DFT results

| formula | space group | system | method | remark | result |
|---|---|---|---|---|---|
| hydroxylated α-Al2O3(0001), with 15.3 bridging OH per nm² | - | reaction O-H* + Sn(iPr)(NMe2)3 → O-Sn(iPr)(NMe2)2* + HNMe2 (first ligand exchange), 1.37 nm² cell | r2SCAN+rVV10 | - | shift in the cell's dipole toward the vacuum after the step and purge of any gaseous product, referenced to the pre-step surface 0.20 e Å |
| free-standing HfO2 slab (parent phase: polar orthorhombic Pca21, orientation: (010), cation layers: 6) | - | polar axis c, 2×1 cell, bare, doped with 1 Al for Hf and 1 interstitial H per 53 Å² cell, dopants in the outermost cation layer at the face with the higher vacuum level before doping | r2SCAN on r2SCAN+rVV10 geometries | not checked against measurements | Al doping energy ΔE with uptake of corundum Al2O3 and H2O and release of m-HfO2 -1.076 eV per Al; ΔE_vac(doped) − ΔE_vac(undoped), both taken as the originally higher-E_vac face minus the originally lower one -0.95 eV |
| bixbyite In2O3 | Ia-3 | Zr on In's site next to interstitial O, charge -1, C1 symmetry, local vibrational mode: the 3rd highest of 5, mostly of atoms other than the defect's O | DFT-r2SCAN | its lab check passed, but had no case like this; may lie within the host's longitudinal optical band | wave number within the harmonic approximation 659 1/cm; harmonic frequency calculated in the 80-atom host supercell with one k-point 683 1/cm; ω_harm (¹⁶O→¹⁸O at defect O) 656 1/cm; ω_harm (¹⁶O → ¹⁸O at an O 2.46 Å from the defect O) 653 1/cm |
| hydroxylated monoclinic HfO2(001), with 7.6 bridging OH per nm² | - | C atom (in C12H29N3Ta; bonded to N and 3 C) of the adsorbed product of the step O-H* + Ta(NtBu)(NEt2)3 → O-Ta(NtBu)(NEt2)2* + HNEt2, coverage 0.95 per nm² | HSE06 ΔSCF on r2SCAN+rVV10 geometries | its lab check passed, but had no case like this; the product may have lower forms | binding energy Eb of the carbon 1s level with respect to the vacuum level of the surface without adsorbates (calibrated to one measured line) 290.69 eV |